Simulation summary

the aqueous cleavage of the Si-O bond of SiH3-OH by OH⁻, 3 further explicit waters, etchant at 1 mol/L, associative path; ωB97M-V/SMD//B3LYP-D4 (remark: this method missed its lab check); contribution of the gas-phase electronic energy to Δ‡G at T = 25 °C 52.9 kJ/mol; implicit solvation contribution to the free energy barrier at 25 °C -4.5 kJ/mol; zero-point energy contribution to the Gibbs free energy of activation at 25 °C -1.9 kJ/mol; thermal enthalpy contribution to the Gibbs free energy of activation at 25 °C -3.5 kJ/mol; entropy term (-TΔS) of the free energy barrier at 25 °C 7.4 kJ/mol
the aqueous cleavage of the Si-O bond of Si(OH)F2-OH by HF with H3PO4, 3 further explicit waters, etchant at 1 mol/L, its parts already together, associative path; ωB97M-V/SMD//B3LYP-D4 (remark: this method missed its lab check); contribution of the gas-phase electronic energy to Δ‡G at T = 25 °C 2.1 kJ/mol; implicit solvation contribution to the free energy barrier at 25 °C -38.1 kJ/mol; zero-point energy contribution to the Gibbs free energy of activation at 25 °C 13.4 kJ/mol; thermal enthalpy contribution to the Gibbs free energy of activation at 25 °C -2.6 kJ/mol; entropy term (-TΔS) of the free energy barrier at 25 °C 57.8 kJ/mol
hydrolytic cleavage in water of the silicon–bromine bond on a halogen-etched silicon surface modeled as a Si(SiH3)3–Br cluster, A-type (associative) path, +1 explicit H2O, neat water; ωB97M-V/SMD//B3LYP-D4 (remark: this method missed its lab check; rough, as its top isn't a saddle); contribution of the gas-phase electronic energy to Δ‡G at T = 25 °C 228.7 kJ/mol; implicit solvation contribution to the free energy barrier at 25 °C -207.2 kJ/mol; zero-point energy contribution to the Gibbs free energy of activation at 25 °C 6.7 kJ/mol; thermal enthalpy contribution to the Gibbs free energy of activation at 25 °C -3.0 kJ/mol; entropy term (-TΔS) of the free energy barrier at 25 °C 40.7 kJ/mol
N(CH3)4⁺-assisted Ge–Si cleavage by aqueous OH⁻ in the Ge(SiH3)2(OH)-SiH3 model of SiGe, associative route in 1 M pre-associated etchant with 3 extra explicit solvent waters; ωB97M-V/SMD//B3LYP-D4 (remark: this method missed its lab check; ωB97M-V's barriers for Ge and SiGe are far above those from measured etch rates); contribution of the gas-phase electronic energy to Δ‡G at T = 25 °C -9.0 kJ/mol; implicit solvation contribution to the free energy barrier at 25 °C 38.8 kJ/mol; zero-point energy contribution to the Gibbs free energy of activation at 25 °C -2.8 kJ/mol; thermal enthalpy contribution to the Gibbs free energy of activation at 25 °C -0.6 kJ/mol; entropy term (-TΔS) of the free energy barrier at 25 °C 57.7 kJ/mol
cleavage of the Si–Ge bond by aqueous OH⁻ in the SiH(GeH3)F-GeH3 cluster model of SiGe, explicit solvation by 3 further H2O, 1 mol dm⁻³ etchant, by an associative mechanism; ωB97M-V/SMD//B3LYP-D4 (remark: this method missed its lab check; ωB97M-V's barriers for Ge and SiGe are far above those from measured etch rates); contribution of the gas-phase electronic energy to Δ‡G at T = 25 °C -61.7 kJ/mol; implicit solvation contribution to the free energy barrier at 25 °C 37.4 kJ/mol; zero-point energy contribution to the Gibbs free energy of activation at 25 °C 1.5 kJ/mol; thermal enthalpy contribution to the Gibbs free energy of activation at 25 °C -1.8 kJ/mol
HO2⁻ cleavage of the Si–N bond in Si(NHSiH3)F2–NHSiH3 (Si3N4 cluster model) in aqueous solution, without O–O bond scission, explicit solvation by 3 further H2O, 1 mol dm⁻³ etchant, by an associative mechanism; ωB97M-V/SMD//B3LYP-D4 (remark: this method missed its lab check; ωB97M-V's Si-N barriers are far below those from measured etch rates); contribution of the gas-phase electronic energy to Δ‡G at T = 25 °C 104.3 kJ/mol; implicit solvation contribution to the free energy barrier at 25 °C -36.6 kJ/mol; zero-point energy contribution to the Gibbs free energy of activation at 25 °C -11.9 kJ/mol; thermal enthalpy contribution to the Gibbs free energy of activation at 25 °C 4.7 kJ/mol; entropy term (-TΔS) of the free energy barrier at 25 °C -14.1 kJ/mol
neutral Si–N hydrolysis of Si(OH)3-NHSiH3 (Si3N4 cluster model) in water, no further explicit waters, etchant at 1 mol/L, direct path with no adduct; ωB97M-V/SMD//B3LYP-D4 (remark: this method missed its lab check; ωB97M-V's Si-N barriers are far below those from measured etch rates); contribution of the gas-phase electronic energy to Δ‡G at T = 25 °C 154.6 kJ/mol; implicit solvation contribution to the free energy barrier at 25 °C -64.9 kJ/mol; zero-point energy contribution to the Gibbs free energy of activation at 25 °C 10.8 kJ/mol; thermal enthalpy contribution to the Gibbs free energy of activation at 25 °C -1.4 kJ/mol; entropy term (-TΔS) of the free energy barrier at 25 °C 24.3 kJ/mol
the aqueous oxidation of the Zn-S bond of Zn(OH)(H2O)2-SH (a cluster model of ZnS) by Br2, 3 further explicit waters, etchant at 1 mol/L, multistep oxidation; ωB97M-V/SMD//B3LYP-D4 (remark: this method missed its lab check; the metal has fewer neighbors than in many solids, so may react far more easily than its film; the metal may hold too few waters; ωB97M-V's barriers on metals are below measured ones); contribution of the gas-phase electronic energy to Δ‡G at T = 25 °C 102.8 kJ/mol; implicit solvation contribution to the free energy barrier at 25 °C -55.9 kJ/mol; zero-point energy contribution to the Gibbs free energy of activation at 25 °C -0.1 kJ/mol; thermal enthalpy contribution to the Gibbs free energy of activation at 25 °C -3.3 kJ/mol; entropy term (-TΔS) of the free energy barrier at 25 °C 6.5 kJ/mol
cleavage of the Si–Si bond in the Si cluster model Si(OH)3-SiH(SiH3)2 by aqueous OH⁻, explicit solvation by 3 further H2O, 1 mol dm⁻³ etchant, by an associative mechanism; ωB97M-V/SMD//B3LYP-D4 (remark: this method missed its lab check); contribution of the gas-phase electronic energy to Δ‡G at T = 25 °C 46.2 kJ/mol; implicit solvation contribution to the free energy barrier at 25 °C 4.7 kJ/mol; zero-point energy contribution to the Gibbs free energy of activation at 25 °C -2.1 kJ/mol; thermal enthalpy contribution to the Gibbs free energy of activation at 25 °C -1.6 kJ/mol; entropy term (-TΔS) of the free energy barrier at 25 °C 3.8 kJ/mol
the aqueous cleavage of the B-O bond of B(OH)2-OSi(OH)3 (a cluster model of borosilicate glass) by F⁻, 2 further explicit waters, etchant at 1 mol/L, associative path; ωB97M-V/SMD//B3LYP-D4 (remark: this method missed its lab check); contribution of the gas-phase electronic energy to Δ‡G at T = 25 °C 82.0 kJ/mol; implicit solvation contribution to the free energy barrier at 25 °C -6.7 kJ/mol; zero-point energy contribution to the Gibbs free energy of activation at 25 °C -3.4 kJ/mol; thermal enthalpy contribution to the Gibbs free energy of activation at 25 °C 0.2 kJ/mol; entropy term (-TΔS) of the free energy barrier at 25 °C -1.0 kJ/mol
cleavage of the Cd–Te bond by aqueous OH⁻ in the Cd(OH)(H2O)2-TeH cluster model of CdTe, extra explicit H2O: 3, etchant: 1 mol/L, reaction type: hydrolysis; ωB97M-V/SMD//B3LYP-D4 (remark: this method missed its lab check; the metal has fewer neighbors than in many solids, so may react far more easily than its film; the metal may hold too few waters; ωB97M-V's barriers on metals are below measured ones); contribution of the gas-phase electronic energy to Δ‡G at T = 25 °C 109.3 kJ/mol; implicit solvation contribution to the free energy barrier at 25 °C -42.8 kJ/mol; zero-point energy contribution to the Gibbs free energy of activation at 25 °C -6.5 kJ/mol; thermal enthalpy contribution to the Gibbs free energy of activation at 25 °C 1.8 kJ/mol; entropy term (-TΔS) of the free energy barrier at 25 °C -5.9 kJ/mol
aqueous-phase oxidation by H2O2 of the Si-H bond in silicon modeled as a Si(SiH3)2(OH)-H cluster, explicit solvation by 3 extra waters, 1 molar etchant, oxidation in more than one elementary step; ωB97M-V/SMD//B3LYP-D4 (remark: this method missed its lab check); contribution of the gas-phase electronic energy to Δ‡G at T = 25 °C 24.7 kJ/mol; implicit solvation contribution to the free energy barrier at 25 °C 43.7 kJ/mol; zero-point energy contribution to the Gibbs free energy of activation at 25 °C 0.9 kJ/mol; thermal enthalpy contribution to the Gibbs free energy of activation at 25 °C -4.4 kJ/mol
acidic hydrolysis of Si(SiH3)3–Cl (a cluster model for Si after halogen-based etching) at its Si–Cl bond by H3O⁺ in water, explicit solvation by 2 further H2O, 1 mol dm⁻³ etchant, by an associative mechanism; ωB97M-V/SMD//B3LYP-D4 (remark: this method missed its lab check; rough, as its top isn't a saddle; probably too high, as the hydronium must stay beside the bond); contribution of the gas-phase electronic energy to Δ‡G at T = 25 °C 97.6 kJ/mol; implicit solvation contribution to the free energy barrier at 25 °C -60.6 kJ/mol; zero-point energy contribution to the Gibbs free energy of activation at 25 °C -3.2 kJ/mol; thermal enthalpy contribution to the Gibbs free energy of activation at 25 °C -0.3 kJ/mol; entropy term (-TΔS) of the free energy barrier at 25 °C 49.6 kJ/mol
SiF3–N(CH3)2 + H2O (aqueous Si–N cleavage assisted by H3PO4, SiCN cluster model), explicit solvation by 3 further H2O, 1 mol dm⁻³ etchant, by an associative mechanism; ωB97M-V/SMD//B3LYP-D4 (remark: this method missed its lab check; rough, as its top isn't a saddle; ωB97M-V's Si-N barriers are far below those from measured etch rates); contribution of the gas-phase electronic energy to Δ‡G at T = 25 °C 46.2 kJ/mol; implicit solvation contribution to the free energy barrier at 25 °C 46.7 kJ/mol; zero-point energy contribution to the Gibbs free energy of activation at 25 °C -20.3 kJ/mol; thermal enthalpy contribution to the Gibbs free energy of activation at 25 °C 6.4 kJ/mol; entropy term (-TΔS) of the free energy barrier at 25 °C -16.6 kJ/mol
Ge–O bond cleavage in Ge(OH)3-OGe(OH)3 (a cluster model of GeO2) by F⁻ in aqueous solution, explicit solvation by 4 further H2O, 1 mol dm⁻³ etchant, by an associative mechanism; ωB97M-V/SMD//B3LYP-D4 (remark: this method missed its lab check); contribution of the gas-phase electronic energy to Δ‡G at T = 25 °C 95.4 kJ/mol; implicit solvation contribution to the free energy barrier at 25 °C -27.3 kJ/mol; zero-point energy contribution to the Gibbs free energy of activation at 25 °C -11.8 kJ/mol; thermal enthalpy contribution to the Gibbs free energy of activation at 25 °C -3.2 kJ/mol; entropy term (-TΔS) of the free energy barrier at 25 °C 7.3 kJ/mol
Si–O bond hydrolysis of Si(OH)3-OH in water, extra explicit H2O: 2, medium: pure water, mechanism: associative; ωB97M-V/SMD//B3LYP-D4 (remark: this method missed its lab check); contribution of the gas-phase electronic energy to Δ‡G at T = 25 °C 30.9 kJ/mol; implicit solvation contribution to the free energy barrier at 25 °C 2.1 kJ/mol; zero-point energy contribution to the Gibbs free energy of activation at 25 °C 14.9 kJ/mol; thermal enthalpy contribution to the Gibbs free energy of activation at 25 °C -8.2 kJ/mol; entropy term (-TΔS) of the free energy barrier at 25 °C 58.2 kJ/mol